First-principles data

compound, space group, case, theory, perpendicular strain ε⊥ along the (0001) normal [%]
In3Al2PSb4, R3m, +3% biaxial strain in the (0001) plane, r2SCAN, -1.555